Simulation summary

We ran LDA on a 2D form of VNI (in the unit cell of TaNI) and found that its average nearest-neighbour interatomic distance is 2.385 Å, its distance between the outermost atomic planes is 9.647 Å and its ⟨d_NN⟩ (V site, 3-fold coordination) is 1.918 Å. We ran rSCAN on Ag2I3 (R-3c, rhombohedral) and found that its electronic DOS in a window of about ±0.2 eV centered on the Fermi energy is 1.081 states/eV per atom. We ran TPSS on FeNiB2 (Pmc21) (remark: doubtful: the average over energy may be far from the value at the Fermi level itself, and can even change the other way) and found that its electronic DOS in a window of about ±0.2 eV centered on the Fermi energy is 0.306 states/eV per atom. We ran PBEsol on a 2D form of Sc2Sb2SeS2Te3 and found that its EA is 4.68 eV.